Calculated properties

r2SCAN meta-GGA predicts that Ca4ZnO5 (space group C2/m) has a net magnetic moment of 0.00 μB/atom. r²SCAN+rVV10 predicts that CsDy2Ag3Te5 (space group Cmcm) (remark: 4f moments left out) has a net magnetic moment of 0.00 μB/atom. HSE06 hybrid DFT gives half-Heusler TiPtSn a net magnetic moment of 0.00 μB/atom. r2SCAN meta-GGA predicts that YHf2N (space group Cmmm) has a net magnetic moment of 0.00 μB/atom. r2SCAN meta-GGA predicts that zirconium nitride fluoride (ZrNF) (space group P2_1/c) has a net magnetic moment of 0.00 μB/atom. r2SCAN meta-GGA gives V5Cr4Ru (space group P4/mmm) (remark: the magnetic order is undecided) a net magnetic moment of 0.20 μB/atom. r2SCAN meta-GGA predicts that Rh3B (space group Pnma) has a net magnetic moment of 0.00 μB/atom. r2SCAN meta-GGA predicts that FeAl6Ge2 (space group P-62m) (remark: the magnetic order is undecided) has a net magnetic moment of 0.00 μB/atom. r2SCAN meta-GGA gives SrNiGe2 (space group Cmcm) a net magnetic moment of 0.00 μB/atom. r²SCAN+rVV10 predicts that Ga2AlTe3 (space group C2/m) has a net magnetic moment of 0.00 μB/atom. r2SCAN meta-GGA predicts that TaFeGe (space group Pnma) has a net magnetic moment of 0.00 μB/atom. r2SCAN meta-GGA gives La3InO6 (space group Cmc2_1) a net magnetic moment of 0.00 μB/atom. r²SCAN+rVV10 predicts that AgSn2As3 (space group Cc) has a net magnetic moment of 0.00 μB/atom. r2SCAN meta-GGA gives ReMnRh6 (space group P4/mmm) a net magnetic moment of 0.00 μB/atom. r2SCAN meta-GGA predicts that BaYCuS3 (space group Cmcm) has a net magnetic moment of 0.00 μB/atom. r²SCAN+rVV10 predicts that MnGe2Se4 (space group Pnma) has a net magnetic moment of 0.00 μB/atom. r2SCAN meta-GGA gives Ba2CuScO4 (space group P4/mmm) a net magnetic moment of 0.00 μB/atom. r²SCAN+rVV10 gives HfPd7As2 (space group I4/mmm) a net magnetic moment of 0.00 μB/atom. r2SCAN meta-GGA gives Sc6Ni2Ru (space group I4/mcm) (remark: the magnetic order is undecided) a net magnetic moment of 0.00 μB/atom. r2SCAN meta-GGA predicts that FeIr3 (space group P-6m2) has a net magnetic moment of 0.00 μB/atom. PBE0 gives Al2Si2O7 (space group C2/c) a net magnetic moment of 0.00 μB/atom. r²SCAN+rVV10 predicts that CS2O3F2 (space group P3_121) has a net magnetic moment of 0.00 μB/atom. r2SCAN meta-GGA gives Tb4Rh7Sb6 (space group Im-3m) (remark: 4f moments left out) a net magnetic moment of 0.00 μB/atom. r²SCAN+U gives distrontium copper trioxide (Sr2CuO3) (space group Immm) a net magnetic moment of 0.00 μB/atom.